low-density amorphous InGaZnO$_{4}$ (5.53 g/cm³), O atom (bonded to 2 In and 2 Zn; 2.71 Å from the defect) at an O vacancy holding one H (charge +1; as H on metal; the missing O was bonded to 3 In and 1 Zn; nearest metals In at 1.8 Å, In at 2.5 Å, In at 2.8 Å, In at 2.9 Å and Zn at 3.0 Å); r²SCAN (remark: not checked against measurements; a learned potential made the glass; without the cell's charged background, about 0.2 eV higher per unit of positive charge; with the core hole its sign may differ); initial-state ΔBE(O 1s) vs. the O mean in the defect-free film: 0.28 eV; O 1s binding energy shift without final-state effects, relative to the same atom in the absence of the defect: -0.09 eV
amorphous SiO$_{2}$ surface model (OH coverage = 4.1 nm⁻²), band of the Si-O stretch of OH bonded to Si (mixed with the motion of the slab's own bonds; bend of OH bonded to Si; the higher in wavenumber of 2 such; 3 modes per cell) at the reacting site after the step O-H* + O-MoCl4* → (O)2MoCl3* + HCl (earlier: MoCl5 binds at O-H and loses Cl as HCl), cell area 1.5 nm²; rev-vdW-DF2 (remark: not checked against measurements; one small patch, and a learned potential made the glass; the product may have lower forms); infrared band strength per cell for out-of-plane polarisation: 32 km/mol
slab of hexagonal wurtzite AlN(0001) in contact on both sides with the B-terminated surface of short-circuited TiB$_{2}$(0001) electrodes, 8 cation layers thick, AlB$_{2}$-type TiB$_{2}$ strained to match the film, abrupt interfaces, single domain; PBEsol with a finer k-mesh on r²SCAN+rVV10 geometries (remark: the same calculation in HSE06 missed its lab check); E$_{C}$ − E$_{F}$ at the interface that the polarisation points away from: 1.65 eV; Φ$_{n}$ (P pointing toward the interface): 2.88 eV; Φ$_{p}$ (P pointing away from the interface): 2.60 eV; Φ$_{p}$ (P pointing toward the interface): 1.38 eV
Si$_{3}$N$_{4}$/Si(001), N atom (bonded to 3 Si at 1.70 to 1.73 Å; 3.8 Å into the amorphous Si3N4 from the interface) in a stack; r²SCAN ΔSCF on HSE06 geometries (remark: atoms' shifts narrowly missed their lab check; one small model of the interface); N 1s XPS peak shift towards higher binding energy from the average position inside the amorphous Si$_{3}$N$_{4}$: -0.42 eV
gaseous FeH2(CO)2, name: dicarbonyldihydridoiron; ωB97M-V without VV10//ωB97X-D3(BJ) (remark: not checked against measurements); static isotropic electronic polarizability α$_{iso}$: 9.56 Å^3
In-Ga-Zn oxide (amorphous, 2:1:2 metal atomic ratio), O atom (bonded to 1 In, 1 Ga and 2 Zn at 1.87 to 2.15 Å), undefected host, quenched structure no. 4; r²SCAN with semicore states (remark: such values missed their lab check; a learned potential made the glass); oxygen-17 quadrupolar coupling C_Q: -1.53 MHz
ordered Hf$_{0.5}$Zr$_{0.5}$O$_{2}$ (Pc, no. 7), Pt$_\text{Hf}$ defect, total magnetization (μB): 1 for q = -5, 0 for q = -6; DD-r²SCAN (remark: it has rearranged away from the named sites; one charge is never the lowest (negative U); an unsure charge correction; such values missed their lab check); vertical transition energy for radiative electron capture, initial charge state -5: 0.61 eV; vertical defect-to-conduction-band transition energy, initial charge -6: 2.78 eV
CH$_{2}$ on Co/Si-terminated CoSi(100) in the presence of preadsorbed SiCl (9.4 × 10¹⁴ cm⁻²), surface cell area 1.17 nm²; RPBE//rev-vdW-DF2 (remark: the same calculation in rev-vdW-DF2 missed its lab check on clean surfaces; the layer rearranges into a higher form than its reference, and a lower one may exist); formation energy relative to CH$_{4}$(g) and H$_{2}$(g): 2.10 eV; E$_{ads}$ − E$_{ads}$(clean surface), positive if weaker: 0.88 eV
dissociation of isolated SeBr⁻ to the Se⁻ + Br limit; ωB97M-V//ωB97X-D3(BJ) (remark: not checked against measurements); dissociation energy (T = 0 K): 2.66 eV
CH$_{3}$CHCHC* → CH$_{2}$CHCHC* + H* on Si-terminated TiSi(210) (b < c < a); optB88-vdW//rev-vdW-DF2 (remark: the same calculation in rev-vdW-DF2 missed its lab check); activation energy from the adsorbed reactant: 1.01 eV
diamond cubic Si, Sn$_\text{Si}$–N$_\text{i}$, q = 0, point group Cs; HSE06 at r²SCAN's lattice; average N–Si bond length (3 bonds of the defect N, 64-site supercell, single k-point): 1.741 Å
Mo(110) + (2×1)-O(3-fold hollow) at θ = 1/2, reaction Ru(dmbd)(CO)3 → Ru(dmbd)(CO)2* + CO* (Ru(dmbd)(CO)3 = tricarbonyl(2,3-dimethylbutadiene)ruthenium), cell footprint 1.12 nm², gas pressure set to 10 Pa; transition-state theory on rev-vdW-DF2//r²SCAN+rVV10 (remark: this method missed its lab check on sticking probabilities; includes a rearrangement of the surface); k$_{B}$ T² d ln k/dT for the reaction from the adsorbed state at 250 °C: 0.24 eV; log k (base 10, k in s⁻¹) for the surface reaction from the adsorbed state at 250 °C: 10.9; log10 of the site-normalized forward reaction rate in s⁻¹ at 250 °C, treating the reaction as irreversible: 4.1